1. MgHfH4 (R-3m), spin-orbit: if heavy: the Boltzmann equation for a metal (on r2SCAN's electron-phonon coupling, with PBEsol's spin-orbit correction) resistivity due to phonon scattering at room temperature, calculated with the r2SCAN functional and any correction for spin-orbit interaction 18.35 μΩ·cm, ρ_ph(300 K) along the best-conducting direction (r2SCAN, SOC-corrected where applicable) 12.74 μΩ·cm, resistivity along the most resistive direction divided by that along the least resistive (r²SCAN, any spin-orbit correction included) 12.04, conduction-electron mean free path at room temperature calculated with r2SCAN plus any correction for spin-orbit interaction 11.2 nm, Drude relaxation time at room temperature (r2SCAN, with any spin-orbit correction) 13.6 fs, line resistivity at 8 nm linewidth and 300 K (square cross-section, r2SCAN with any spin-orbit coupling correction) 24.2 μΩ·cm
2. C1 F2 Th2 (P-3m1), spin-orbit: if heavy: the Boltzmann equation for a metal (on r2SCAN's electron-phonon coupling, with PBEsol's spin-orbit correction) resistivity due to phonon scattering at room temperature, calculated with the r2SCAN functional and any correction for spin-orbit interaction 42.07 μΩ·cm, ρ_ph(300 K) along the best-conducting direction (r2SCAN, SOC-corrected where applicable) 28.88 μΩ·cm, resistivity along the most resistive direction divided by that along the least resistive (r²SCAN, any spin-orbit correction included) 16.80, conduction-electron mean free path at room temperature calculated with r2SCAN plus any correction for spin-orbit interaction 5.8 nm, Drude relaxation time at room temperature (r2SCAN, with any spin-orbit correction) 10.3 fs, line resistivity at 8 nm linewidth and 300 K (square cross-section, r2SCAN with any spin-orbit coupling correction) 42.3 μΩ·cm
3. LiPd2 (R-3m), spin-orbit: if heavy: phonons alone in r2SCAN, at 300 K resistivity due to phonon scattering at room temperature, calculated with the r2SCAN functional and any correction for spin-orbit interaction 5.35 μΩ·cm, conduction-electron mean free path at room temperature calculated with r2SCAN plus any correction for spin-orbit interaction 16.6 nm
4. Ga1 Li1 Pt1 (P-3m1), spin-orbit: if heavy: the Boltzmann equation for a metal (on r2SCAN's electron-phonon coupling, with PBEsol's spin-orbit correction) resistivity due to phonon scattering at room temperature, calculated with the r2SCAN functional and any correction for spin-orbit interaction 12.44 μΩ·cm, ρ_ph(300 K) along the best-conducting direction (r2SCAN, SOC-corrected where applicable) 12.30 μΩ·cm, resistivity along the most resistive direction divided by that along the least resistive (r²SCAN, any spin-orbit correction included) 1.03, conduction-electron mean free path at room temperature calculated with r2SCAN plus any correction for spin-orbit interaction 8.9 nm, Drude relaxation time at room temperature (r2SCAN, with any spin-orbit correction) 9.2 fs, line resistivity at 8 nm linewidth and 300 K (square cross-section, r2SCAN with any spin-orbit coupling correction) 22.6 μΩ·cm
5. Ga1 Si2 Y2 (Immm), spin-orbit: if heavy: phonons alone in r2SCAN, at 300 K resistivity due to phonon scattering at room temperature, calculated with the r2SCAN functional and any correction for spin-orbit interaction 27.34 μΩ·cm, conduction-electron mean free path at room temperature calculated with r2SCAN plus any correction for spin-orbit interaction 6.3 nm
6. ZrTiInC (P63mc), spin-orbit: if heavy: phonons alone in r2SCAN, at 300 K resistivity due to phonon scattering at room temperature, calculated with the r2SCAN functional and any correction for spin-orbit interaction 14.39 μΩ·cm, conduction-electron mean free path at room temperature calculated with r2SCAN plus any correction for spin-orbit interaction 15.7 nm
7. Ba1 Ga4 (I4/mmm), spin-orbit: if heavy: phonons alone in r2SCAN, at 300 K resistivity due to phonon scattering at room temperature, calculated with the r2SCAN functional and any correction for spin-orbit interaction 21.58 μΩ·cm, conduction-electron mean free path at room temperature calculated with r2SCAN plus any correction for spin-orbit interaction 10.0 nm
8. B2 N1 Zr2 (R-3m), spin-orbit: if heavy: phonons alone in r2SCAN, at 300 K resistivity due to phonon scattering at room temperature, calculated with the r2SCAN functional and any correction for spin-orbit interaction 12.56 μΩ·cm, conduction-electron mean free path at room temperature calculated with r2SCAN plus any correction for spin-orbit interaction 10.1 nm
9. ordered Hf₀.₅Zr₀.₅Ru (Fm-3m), spin-orbit: if heavy: the Boltzmann equation for a metal (on r2SCAN's electron-phonon coupling, with PBEsol's spin-orbit correction) resistivity due to phonon scattering at room temperature, calculated with the r2SCAN functional and any correction for spin-orbit interaction 6.48 μΩ·cm, ρ_ph(300 K) along the best-conducting direction (r2SCAN, SOC-corrected where applicable) 6.48 μΩ·cm, resistivity along the most resistive direction divided by that along the least resistive (r²SCAN, any spin-orbit correction included) 1.00, conduction-electron mean free path at room temperature calculated with r2SCAN plus any correction for spin-orbit interaction 41.6 nm, Drude relaxation time at room temperature (r2SCAN, with any spin-orbit correction) 45.1 fs, line resistivity at 8 nm linewidth and 300 K (square cross-section, r2SCAN with any spin-orbit coupling correction) 35.8 μΩ·cm
10. Sc2 Se1 Si2 (P-6m2), spin-orbit: if heavy: phonons alone in r2SCAN, at 300 K resistivity due to phonon scattering at room temperature, calculated with the r2SCAN functional and any correction for spin-orbit interaction 19.97 μΩ·cm, conduction-electron mean free path at room temperature calculated with r2SCAN plus any correction for spin-orbit interaction 11.2 nm
11. C1 Si1 Ti2 (P6₃/mmc), spin-orbit: if heavy: phonons alone in r2SCAN, at 300 K resistivity due to phonon scattering at room temperature, calculated with the r2SCAN functional and any correction for spin-orbit interaction 17.63 μΩ·cm, conduction-electron mean free path at room temperature calculated with r2SCAN plus any correction for spin-orbit interaction 7.8 nm
12. ScMg7N2 (P-3m1), spin-orbit: if heavy: phonons alone in r2SCAN, at 300 K resistivity due to phonon scattering at room temperature, calculated with the r2SCAN functional and any correction for spin-orbit interaction 13.17 μΩ·cm, conduction-electron mean free path at room temperature calculated with r2SCAN plus any correction for spin-orbit interaction 17.0 nm
13. As1 Sc4 Se3 (R-3m), spin-orbit: if heavy: phonons alone in r2SCAN, at 300 K resistivity due to phonon scattering at room temperature, calculated with the r2SCAN functional and any correction for spin-orbit interaction 41.95 μΩ·cm, conduction-electron mean free path at room temperature calculated with r2SCAN plus any correction for spin-orbit interaction 5.9 nm
14. gallium (Cmce), spin-orbit: if heavy: phonons alone in r2SCAN, at 300 K resistivity due to phonon scattering at room temperature, calculated with the r2SCAN functional and any correction for spin-orbit interaction 13.90 μΩ·cm, conduction-electron mean free path at room temperature calculated with r2SCAN plus any correction for spin-orbit interaction 14.6 nm
15. N2 Sc1 Zr1 (P4/nmm), spin-orbit: if heavy: phonons alone in r2SCAN, at 300 K resistivity due to phonon scattering at room temperature, calculated with the r2SCAN functional and any correction for spin-orbit interaction 16.97 μΩ·cm, conduction-electron mean free path at room temperature calculated with r2SCAN plus any correction for spin-orbit interaction 8.0 nm
16. PtTe (R-3m), spin-orbit: if heavy: the Boltzmann equation for a metal (on r2SCAN's electron-phonon coupling, with PBEsol's spin-orbit correction) resistivity due to phonon scattering at room temperature, calculated with the r2SCAN functional and any correction for spin-orbit interaction 15.64 μΩ·cm, phonon-limited electrical resistivity at room temperature in the lowest-resistivity direction 12.58 μΩ·cm, ratio of the largest to the smallest principal resistivity 2.42, conduction-electron mean free path at room temperature calculated with r2SCAN plus any correction for spin-orbit interaction 8.7 nm, Drude relaxation time at room temperature (r2SCAN, with any spin-orbit correction) 10.6 fs, line resistivity at 8 nm linewidth and 300 K (square cross-section, r2SCAN with any spin-orbit coupling correction) 25.0 μΩ·cm
17. ordered Hf₀.₇₅Ti₀.₂₅Ru (Im-3m), spin-orbit: if heavy: the Boltzmann equation for a metal (on r2SCAN's electron-phonon coupling, with PBEsol's spin-orbit correction) resistivity due to phonon scattering at room temperature, calculated with the r2SCAN functional and any correction for spin-orbit interaction 6.41 μΩ·cm, ρ_ph(300 K) along the best-conducting direction (r2SCAN, SOC-corrected where applicable) 6.41 μΩ·cm, resistivity along the most resistive direction divided by that along the least resistive (r²SCAN, any spin-orbit correction included) 1.00, conduction-electron mean free path at room temperature calculated with r2SCAN plus any correction for spin-orbit interaction 39.7 nm, electron mean free time in the Drude model at room temperature 44.1 fs, line resistivity at 8 nm linewidth and 300 K (square cross-section, r2SCAN with any spin-orbit coupling correction) 36.6 μΩ·cm
18. KLa3Se4 (R-3m), spin-orbit: if heavy: phonons alone in r2SCAN, at 300 K resistivity due to phonon scattering at room temperature, calculated with the r2SCAN functional and any correction for spin-orbit interaction 74.29 μΩ·cm, conduction-electron mean free path at room temperature calculated with r2SCAN plus any correction for spin-orbit interaction 4.2 nm
19. Ca2 Ga1 N1 O1 (P4/nmm), spin-orbit: if heavy: phonons alone in r2SCAN, at 300 K resistivity due to phonon scattering at room temperature, calculated with the r2SCAN functional and any correction for spin-orbit interaction 18.89 μΩ·cm, conduction-electron mean free path at room temperature calculated with r2SCAN plus any correction for spin-orbit interaction 21.2 nm
20. NaCa2Ga2N2H (I4/mmm), spin-orbit: if heavy: phonons alone in r2SCAN, at 300 K resistivity due to phonon scattering at room temperature, calculated with the r2SCAN functional and any correction for spin-orbit interaction 17.40 μΩ·cm, conduction-electron mean free path at room temperature calculated with r2SCAN plus any correction for spin-orbit interaction 19.2 nm
21. ZrPd2Pt (P4/mmm), spin-orbit: if heavy: the Boltzmann equation for a metal (on r2SCAN's electron-phonon coupling, with PBEsol's spin-orbit correction) resistivity due to phonon scattering at room temperature, calculated with the r2SCAN functional and any correction for spin-orbit interaction 15.22 μΩ·cm, ρ_ph(300 K) along the best-conducting direction (r2SCAN, SOC-corrected where applicable) 14.84 μΩ·cm, resistivity along the most resistive direction divided by that along the least resistive (r²SCAN, any spin-orbit correction included) 1.08, electronic mean free path ℓ at room temperature 51.1 nm, Drude relaxation time at room temperature (r2SCAN, with any spin-orbit correction) 49.3 fs, line resistivity at 8 nm linewidth and 300 K (square cross-section, r2SCAN with any spin-orbit coupling correction) 40.5 μΩ·cm
22. Ac1 Al2 Cd1 Mg1 (P4₂/mmc), spin-orbit: if heavy: the Boltzmann equation for a metal (on r2SCAN's electron-phonon coupling, with PBEsol's spin-orbit correction) resistivity due to phonon scattering at room temperature, calculated with the r2SCAN functional and any correction for spin-orbit interaction 17.29 μΩ·cm, ρ_ph(300 K) along the best-conducting direction (r2SCAN, SOC-corrected where applicable) 15.25 μΩ·cm, resistivity along the most resistive direction divided by that along the least resistive (r²SCAN, any spin-orbit correction included) 1.55, conduction-electron mean free path at room temperature calculated with r2SCAN plus any correction for spin-orbit interaction 15.0 nm, Drude relaxation time at room temperature (r2SCAN, with any spin-orbit correction) 18.1 fs, line resistivity at 8 nm linewidth and 300 K (square cross-section, r2SCAN with any spin-orbit coupling correction) 43.0 μΩ·cm
23. molybdenum diboride (R-3m), spin-orbit: if heavy: phonons alone in r2SCAN, at 300 K resistivity due to phonon scattering at room temperature, calculated with the r2SCAN functional and any correction for spin-orbit interaction 10.11 μΩ·cm, conduction-electron mean free path at room temperature calculated with r2SCAN plus any correction for spin-orbit interaction 25.4 nm
24. CaHfSb (P4/nmm), spin-orbit: if heavy: the Boltzmann equation for a metal (on r2SCAN's electron-phonon coupling, with PBEsol's spin-orbit correction) resistivity due to phonon scattering at room temperature, calculated with the r2SCAN functional and any correction for spin-orbit interaction 26.30 μΩ·cm, phonon-limited electrical resistivity at room temperature in the lowest-resistivity direction 18.23 μΩ·cm, ratio of the largest to the smallest principal resistivity 12.52, conduction-electron mean free path at room temperature calculated with r2SCAN plus any correction for spin-orbit interaction 17.3 nm, Drude relaxation time at room temperature (r2SCAN, with any spin-orbit correction) 23.7 fs, line resistivity at 8 nm linewidth and 300 K (square cross-section, r2SCAN with any spin-orbit coupling correction) 39.3 μΩ·cm